amorphous InGaZnO4, In atom (bonded to 6 O; 3.49 Å from the defect) at an O vacancy holding one H (charge +1; as H on metal; the missing O was bonded to 1 In, 1 Ga and 2 Zn; nearest metals Ga at 1.9 Å, In at 2.3 Å, Zn at 2.6 Å, Zn at 3.1 Å and In at 3.6 Å) by r2SCAN (remark: not checked against measurements; a learned potential made the glass; includes a lasting rearrangement of the glass; without the cell's charged background, about 0.2 eV higher per unit of positive charge; with the core hole its sign may differ) → initial-state In 1s core-level shift (CLS) from the mean In binding energy in the defect-free film -0.03 eV, defect-induced initial-state shift in the In 1s binding energy of the same atom 0.12 eV